Simulation summary

compound & case & theory & remark & saddle-point energy with respect to the gaseous reactant [eV] \\
\hline
SiH$_4$* → SiH$_3$* + H* on Si-terminated C54-TiSi$_2$(111) with 15.4 F/nm² preadsorbed & 1.36 nm² cell & RPBE//rev-vdW-DF2 & the layer has a lower arrangement that the search missed; the surface itself rearranges; counts from the reactant's rearranged layer; may include a further rebuilding of the surface; the barrier may be too low, as DFT didn't follow the whole path & 2.01 \\
CH$_3$CH$_2$I* dissociation to C$_2$H$_5$* + I* on F/Ir(111) with 11.6 F atoms/nm² & 1.03 nm² cell & r2SCAN+rVV10//rev-vdW-DF2 & the same calculation in rev-vdW-DF2 missed its lab check on clean surfaces' barriers; any barrier to entering the layer is left out & -2.30 \\
N$_2$H$_4$* dissociation to 2 NH$_2$* on the Mo(110) surface covered with 1.1 C$_6$H$_6$ per nm² & 1.75 nm² cell & r2SCAN+rVV10//rev-vdW-DF2 & the same calculation in rev-vdW-DF2 missed its lab check on clean surfaces' barriers; any barrier to entering the layer is left out & -1.10 \\
Ru(p-cymene)(1,3-cyclohexadiene)* → Ru(cyclo[C(C(CH$_3$)$_2$)CHCHC(CH$_3$)CHCH])(1,3-cyclohexadiene)* + H* on the Ru(0001) surface bearing 5.7 CO per nm² & 1.59 nm² cell, chd: 1,3-cyclohexadiene, cymene: p-cymene & rev-vdW-DF2 & this method missed its lab check on clean surfaces' barriers; any barrier to entering the layer is left out & -1.63 \\
surface reaction CH$_3$OH* → CH$_3$O* + H* over Rh(111) at a Me-amd coverage of 2.5 per nm² & 1.57 nm² cell, Me-amd: N,N'-dimethylacetamidinate & r2SCAN+rVV10//rev-vdW-DF2 & the same calculation in rev-vdW-DF2 missed its lab check on clean surfaces' barriers; any barrier to entering the layer is left out; the slab's lower magnetic state isn't used & -0.12 \\
SiH$_2$I$_2$(ad) → SiHI$_2$(ad) + H(ad) on Co/Si-terminated CoSi(100) precovered with 5.1 × 10¹⁴ I atoms/cm² & 1.17 nm² cell & r2SCAN+rVV10//rev-vdW-DF2 & the same calculation in rev-vdW-DF2 missed its lab check on clean surfaces' barriers; the layer rearranges into a higher form than its reference, and a lower one may exist; the search may have missed a lower arrangement of the layer; any barrier to entering the layer is left out; the slab's lower magnetic state isn't used & -0.08 \\
the reaction AlCl3* → AlCl2* + Cl* on Al-terminated RuAl(100) precovered with 11.2 CO per nm² & 1.07 nm² cell & rev-vdW-DF2 & this method missed its lab check on clean surfaces' barriers; the saddle has no imaginary mode on a rigid slab; the layer rearranges into a higher form than its reference, and a lower one may exist & 1.25 \\
the reaction SiH2I2* → SiHI2* + H* on Si-terminated NbSi2(10-12) precovered with 5.2 I per nm² & 1.53 nm² cell & RPBE//rev-vdW-DF2 & the surface itself rearranges; any barrier to entering the layer is left out & 1.38 \\
Si$_3$H$_8$* dissociation into SiH$_3$SiH$_2$SiH$_2$* and H* on the Si-terminated (112) surface of tetragonal MoSi$_2$ with 8.1 preadsorbed Cl atoms per nm² & 1.24 nm² cell & rev-vdW-DF2 & this method missed its lab check on clean surfaces' barriers; the layer has a lower arrangement that the search missed; the surface itself rearranges; the layer rearranges into a higher form than its reference, and a lower one may exist; may include a further rebuilding of the surface & 1.11 \\
elementary step SiCl$_2$* → SiCl* + Cl* on the Si termination of Mo$_3$Si(110) at 11.8 nm⁻² O precoverage & 1.35 nm² cell & optB88-vdW//rev-vdW-DF2 & the same calculation in rev-vdW-DF2 missed its lab check on clean surfaces' barriers; the layer has a lower arrangement that the search missed; the saddle has no imaginary mode on a rigid slab; the surface itself rearranges; the layer rearranges into a higher form than its reference, and a lower one may exist; any barrier to entering the layer is left out & -1.39 \\
the reaction RhF6* → RhF5* + F* on Si-terminated MnP-type RhSi(011) (axes b < a < c) precovered with 3.8 N(CH3)2 per nm² & 1.58 nm² cell & r2SCAN+rVV10//rev-vdW-DF2 & the same calculation in rev-vdW-DF2 missed its lab check on clean surfaces' barriers; the layer rearranges into a higher form than its reference, and a lower one may exist; any barrier to entering the layer is left out & -7.18 \\
HCl(ads) → Cl(ads) + H(ads) on NiSi$_2$(111) (Si termination) with 5.2 Cl nm⁻² preadsorbed & 1.15 nm² cell & RPBE//rev-vdW-DF2 & any barrier to entering the layer is left out & 0.51 \\
reaction SiH3N(CH3)2* → N(CH3)2* + SiH3* on Si-terminated IrSi(011) (axes b < a < c) precovered with 7.6 Cl per nm² & 1.57 nm² cell & rev-vdW-DF2 & this method missed its lab check on clean surfaces' barriers; the layer rearranges into a higher form than its reference, and a lower one may exist & 1.47 \\
dissociation of adsorbed SiH$_2$F$_2$ into adsorbed SiH$_2$F and F on Pt(111) & - & rev-vdW-DF2 & this method missed its lab check; it probably has a faster way to split; only an estimate, as no saddle converged; a reactant or product has no intact minimum & 0.46 \\
reaction Ni(iPr-dad)2* → Ni(iPr-dad)* + iPr-dad* on Ni/Si-terminated NiSi(111) precovered with 1.3 N(CH3)2 per nm² & 1.54 nm² cell, iPr-dad: 1,4-diisopropyl-1,4-diazabutadiene & optB88-vdW//rev-vdW-DF2 & the same calculation in rev-vdW-DF2 missed its lab check on clean surfaces' barriers; the barrier may be too high, as the path starts above the reactants' lowest state; any barrier to entering the layer is left out; DFT didn't follow the whole path & -1.19 \\